Computed values

CsRbHCl (R3m) was studied in r2SCAN+D3(BJ)-ATM, where its ε_s equals 6.2.
Within DFT (PBEsol), NbWMo4 (#65) is found to have a Debye temperature (elastic) of 428.9 K.
NiIr2 (#164) (lattice fixed to that of RuIr2) was studied in DFT (PBEsol), where its magnetic moment per atom equals 0.15 μB per atom.
CoPd3 (Pm-3m) was studied in PBEsol+DMFT, where its long-time d-shell moment in the paramagnet (maximum over sites) equals 1.908 Bohr magnetons and its highest instantaneous on-site magnetic moment of the d electrons equals 1.988 Bohr magnetons.
YPt5As (#123) was studied in HISS, where its theoretical band gap equals 0.00 eV.
HfMoGe (#62) (+1% isotropic strain within the (010) plane) was studied in SevenNet-0 (machine-learned potential), where its mean atomic volume equals 17.4 Å³ per atom.
Ni5Cu (#123) was studied in r2SCAN meta-GGA, where its lowest optical-branch frequency at the BZ center (negative for an imaginary mode) equals 108.8 cm^-1.
SiSeS (#10) was studied in HSE06+D3(BJ), where its theoretical lowest direct bandgap equals 1.559 eV.